Computed values

Pt2WO5 in C2/m was studied in DFT-r2SCAN, where its formation enthalpy equals -1.20 eV atom⁻¹. Nb5Ru4B in Cmcm was studied in DFT-r2SCAN, where its formation enthalpy equals -0.34 eV atom⁻¹. Na₃Ni₂RuO₆ in Fddd, No. 70 was studied in r²SCAN+U, where its formation enthalpy equals -1.53 eV atom⁻¹. Within r²SCAN+rVV10, FePb₂Sb in C2/m, No. 12 is found to have a formation enthalpy of 0.03 eV atom⁻¹. Sn₅Ge₄ in C2/m, No. 12 was studied in DFT-r2SCAN, where its formation enthalpy equals 0.03 eV atom⁻¹. Cu₂MgO₄ in P2/c, No. 13 (ISPIN = 1) was studied in DFT-r2SCAN, where its formation enthalpy equals -1.22 eV atom⁻¹. Hg₂ZnO₃ in P2₁/c, No. 14 was studied in r²SCAN+rVV10, where its formation enthalpy equals -0.77 eV atom⁻¹. Within r²SCAN+rVV10, KTaMoO₆ in P4bm, No. 100 is found to have a formation enthalpy of -2.57 eV atom⁻¹. Within DFT-PBEsol, Fe₁₅Ni₁₇ in R3̄m, No. 166 is found to have a formation enthalpy of 0.03 eV atom⁻¹. Within DFT-r2SCAN, BaFeTe₃ in P4₂/m, No. 84 is found to have a formation enthalpy of -0.81 eV atom⁻¹. NiCo2S6 in Pbca was studied in DFT-r2SCAN, where its formation enthalpy equals -0.44 eV atom⁻¹. Within r²SCAN+rVV10, GeSb₆I₂ in P3̄m1, No. 164 is found to have a formation enthalpy of -0.07 eV atom⁻¹. cubic BaOsO₃ was studied in DFT-r2SCAN, where its formation enthalpy equals -1.90 eV atom⁻¹. ThGaSi in Imma, No. 74 was studied in DFT-r2SCAN, where its formation enthalpy equals -0.68 eV atom⁻¹. Within DFT-r2SCAN, Zn₂GeO₃ in P1̄, No. 2 is found to have a formation enthalpy of -1.51 eV atom⁻¹. Within DFT-r2SCAN, Ca2CoH4 in I4/mmm is found to have a formation enthalpy of -0.46 eV atom⁻¹. Within r²SCAN+rVV10, Cr₂S₃ in R3̄c, No. 167 is found to have a formation enthalpy of -1.05 eV atom⁻¹. Measurements on Cr2S3 (phase not stated) find a formation enthalpy of -110 kcal/mol, or -0.954 eV/atom (298 K). TiNb₂Fe₂Ru₂Ga in P4̄m2, No. 115 was studied in DFT-PBEsol, where its formation enthalpy equals -0.34 eV atom⁻¹. BaSrHf2N4 in P21/m was studied in DFT-r2SCAN, where its formation enthalpy equals -1.59 eV atom⁻¹. Within DFT-r2SCAN, SrCaCoN₂ in C2/m, No. 12 is found to have a formation enthalpy of -0.71 eV atom⁻¹. Na₂BaIn₄Bi₂Sb₂ in R3̄m, No. 166 was studied in r²SCAN+rVV10, where its formation enthalpy equals -0.43 eV atom⁻¹. SiO(SO3) in P3m1 was studied in r²SCAN+rVV10, where its formation enthalpy equals -1.75 eV atom⁻¹. Within DFT-r2SCAN, Ag₃ScGeO₅ in C2/m, No. 12 is found to have a formation enthalpy of -1.55 eV atom⁻¹. Within DFT-HSE06, Fe₅O₈ in P4₃2₁2, No. 96 is found to have a formation enthalpy of -1.61 eV atom⁻¹. Within DFT-r2SCAN, AlB2-type ScB₂ in P6/mmm, No. 191 is found to have a formation enthalpy of -0.90 eV atom⁻¹. When it is measured, the formation enthalpy is -63.3 kcal/mol (298 K). SrNi₄Si in Cmmm, No. 65 was studied in DFT-r2SCAN, where its formation enthalpy equals -0.28 eV atom⁻¹. Within r²SCAN+rVV10, BiAlSe2F4 in P3 is found to have a formation enthalpy of -2.40 eV atom⁻¹. MnRh₃Sb₄ in P2/m, No. 10 was studied in r²SCAN+rVV10, where its formation enthalpy equals -0.45 eV atom⁻¹. Li₂MoTe₃ in Pc, No. 7 was studied in DFT-r2SCAN, where its formation enthalpy equals -0.70 eV atom⁻¹. Within r²SCAN+rVV10, AgNbSiS4 in Pmma is found to have a formation enthalpy of -0.74 eV atom⁻¹. BaY₂Te₄ in C2/m, No. 12 was studied in r²SCAN+rVV10, where its formation enthalpy equals -1.80 eV atom⁻¹. MgHg₃O₄ in P1̄, No. 2 was studied in r²SCAN+rVV10, where its formation enthalpy equals -1.07 eV atom⁻¹.